Simulation summary

HSE06 hybrid DFT predicts that monoclinic Y2Ag2Se3S (space group Cm) (at 8 GPa) has a calculated min. direct gap of 2.321 eV.